First-principles data

| formula | space group | system | method | remark | result |
|---|---|---|---|---|---|
| Ca2PBr | P-6m2 | - | DFT (r2SCAN) | - | volume per atom 31.7 A^3/atom |
| zinc-blende GaSb | F-43m | +2% uniaxial strain along [111] | MACE-MPA-0 (machine-learned potential) | - | strain-induced change in total energy 3.177 meV per atom; longitudinal stress in uniaxial tension (+) or compression (−) 1.705 GPa |
| Sb₅Sn | R32, no. 155 | lattice parameters set to Au₅Sn values | DFT (LDA) | - | DOS near E_F (about ±0.2 eV) 0.452 states/eV per atom |
| hafnium molybdenum titanium oxide (HfMoTi₂O₈) | Cmm2, no. 35 | - | hybrid DFT (HSE06) | - | total magnetic moment per atom 0.17 μB/atom |
| GeS | - | 2D form, biaxially strained in plane by -0.5% | HSEsol | - | calculated bandgap 2.23 eV |
| cesium lithium chromium oxide (CsLiCrO₄) | F-43m, no. 216 | - | DFT (r2SCAN) | - | average electron effective mass 3.68 m_0 |
| Mn2SeTe | P-6m2 | -3.6% uniaxial strain along [0001] | SevenNet-l3i5 (machine-learned potential) | - | strain-induced change in total energy 1.717 meV per atom; longitudinal stress in uniaxial tension (+) or compression (−) -0.755 GPa |
| ordered In₀.₂₅Ga₀.₇₅As | Amm2, no. 38 | (001)-plane biaxial strain: +1.5% | SevenNet-0 (machine-learned potential) | - | wavenumber of the lowest-lying optical phonon at the Brillouin zone centre (negative if imaginary) 53.23 cm⁻¹ |
| intermetallic Mg₂LiIr₃In₂ | P-4m2, no. 115 | - | MACE-MPA-0 (machine-learned potential) | - | ΔH_f -0.31 eV/atom |
| PbSi₆C₇ | I-4m2, no. 119 | - | PET-OMat-S (machine-learned potential) | - | wavenumber of the lowest-lying optical phonon at the Brillouin zone centre (negative if imaginary) 88.09 cm⁻¹ |
| zirconium molybdenum silicide (ZrMoSi₂) | Pmm2, no. 25 | - | SevenNet-l3i5 (machine-learned potential) | doubtful: it relaxed to a cell whose proportions differ from the given one's by over 8% | ΔH_f -0.47 eV/atom |
| sodium lanthanum zirconium oxide (NaLaZr₂O₆) | Amm2, no. 38 | - | DFT (PBE) | doubtful: the cell isn't fully relaxed | ΔH_f -3.15 eV/atom |